DFT results

At the r²SCAN+rVV10 on rescaled rev-vdW-DF2 geometries level, a single Pt-for-Ir substitution 4.4 Å under the mixed Al–Ir termination of IrAl(110) (remark: the same calculation in rev-vdW-DF2 missed its lab check on pure metals) shows a substitution energy of Pt for Ir relative to bulk Pt and bulk Ir of 0.30 eV. According to PBE0-D3(BJ)/SMD//B3LYP-D4, HF-induced Ge–H bond rupture in GeF3-H in aqueous media (3 further explicit waters, etchant at 1 mol/L, associative path) (remark: this method missed its lab check; ωB97M-V's barriers for Ge and SiGe are far above those from measured etch rates) has a ΔG‡ at 25 °C (maximum rise in G from the reactants or any prior minimum) of 86.0 kJ/mol and a log₁₀(k_TST/s⁻¹) per bond (25 °C, [etchant] = 1 M) of -2.3. At the CCSD(T)//ωB97X-D3(BJ) level, the gas-phase dissociative ionization e⁻ + MoO2(OMe)2 → MoO(OMe)2⁺ + O + 2 e⁻ (remark: not checked against measurements; some of this molecule's thresholds have a large triples correction) shows a thermodynamic threshold energy at 0 K of 13.79 eV. At the r²SCAN+rVV10 level, the reaction MoO2Cl2 → MoO2Cl* + Cl* on monoclinic ZrO2(-111), hydroxylated (4.5 bridging OH per nm²) (1.33 nm² cell) (remark: this method missed its lab check on barriers; includes a rearrangement of the surface; other bonds change too) shows a transition-state energy relative to the adsorbed state of 0.60 eV.